Formula & System & Functional & Remark & Decadic logarithm of the Eyring–Polanyi rate per bond in s⁻¹ at 80 °C with etchant at 1 mol dm⁻³ & Decadic logarithm of the Eyring–Polanyi rate per bond in s⁻¹ at 160 °C with etchant at 1 mol dm⁻³ \\
\hline
H$_3$O⁺-assisted hydrolysis of B(OH)$_2$–OB(OH)$_2$ (a cluster mimicking B$_2$O$_3$) at the B–O bond in water & 3 added explicit waters, c(etchant) = 1 mol/L, along the associative path & DLPNO-CCSD(T)/CBS//B3LYP-D4 plus ωB97M-V/SMD solvation & this method missed its lab check; the change with temperature is unreliable; probably too high, as the hydronium must stay beside the bond & 0.9 & 1.3 \\